{"formula": "alpha-Cl3Ti", "sg": "R-3, #148", "case": "2D sheet, 2 layers", "xc": "PBE+D3(BJ)", "mean nearest-neighbor separation [angstrom]": 2.412, "thickness d from the bottommost to the topmost atom [angstrom]": 8.721, "average layer-to-layer distance [angstrom]": 5.899}
{"formula": "ecandrewsite (O3TiZn)", "case": "(11-20) slab, 10.1 Å film", "xc": "PBEsol", "mean nearest-neighbor separation [angstrom]": 1.877, "film thickness (nucleus to nucleus) [angstrom]": 9.547, "separation of the closest pair of atoms [angstrom]": 1.745}
{"formula": "AlSiTi", "sg": "Fdd2, #43", "xc": "PBE", "atomic volume [Å^3/atom]": 15.4}
{"formula": "Mg3Sn", "sg": "P63/mmc", "case": "(0001) surface, 12.9 Å film", "xc": "LDA", "remark": "doubtful", "near-Fermi-level density of states (DOS, window half-width ≈ 0.2 eV) [states/eV per atom]": 0.406}
{"formula": "Ni3Pd", "sg": "Pmmm, #47", "xc": "PBEsol", "B0 [GPa]": 217}
{"formula": "Al2NiRu", "case": "(110)-cut slab, about 10 Å thick", "xc": "PBEsol", "cell parameter a [angstrom]": 4.202, "cell length b [angstrom]": 5.675, "mean nearest-neighbor separation [angstrom]": 2.487, "thickness d from the bottommost to the topmost atom [angstrom]": 8.425}
{"formula": "B2TaNbO8", "sg": "I-4m2", "xc": "MACE-MPA-0+D3(BJ) (machine-learned potential)", "B0 [GPa]": 255}
{"formula": "wurtzite AsIn", "sg": "P6_3mc, #186", "xc": "PET-MAD-S 1.6 (machine-learned potential)", "heat of formation [eV atom⁻¹]": -0.37, "observed": "AsIn (F-43m): formation enthalpy -58.6 kJ/mol (298 K)"}
{"formula": "ordered CdS0.5Se0.5", "sg": "P3m1, #156", "case": "P on the S site (P_S), 1 in 9", "xc": "revPBE+D3(BJ)", "remark": "doubtful", "net magnetic moment of the simulation cell (spin only) [μ_B]": 0.207, "highest spin moment of any atom [μ_B]": 0.068}
{"formula": "Ag3Al4", "sg": "C2/m, #12", "xc": "MACE-MPA-0 (machine-learned potential)", "B0 [GPa]": 83}
{"formula": "face-centered cubic Au(111) surface", "case": "11.8 Å film", "xc": "PBE", "WF [eV]": 5.18, "observed": "work function 5.3 eV (single crystal, (111) face)"}
{"formula": "NiCuAl3", "sg": "P3m1", "case": "Cd substituting for Al (next to 6 Al, 2 Cu and 3 Ni), 1 in 18", "xc": "PBE", "substitutional energy [eV]": 0.90}
{"formula": "CsCl-type CoGa(110) surface", "case": "8.2 Å film", "xc": "PET-OMat-S (machine-learned potential)", "specific surface energy [J/m^2]": 1.34}
{"formula": "Fe4Mn3", "sg": "R-3m, #166", "xc": "MEAM (force field)", "elastic modulus C44 [GPa]": 64.50, "Poisson's ratio (Hill)": 0.287}
{"formula": "HfNb2Zr3Zn6", "sg": "Cmm2", "xc": "PBE", "atomic volume [Å^3/atom]": 17.9}
{"formula": "InGaSc3AlN6", "sg": "Cm", "xc": "PET-OMat-S (machine-learned potential)", "elastic-constant Debye temperature TD [K]": 497.6}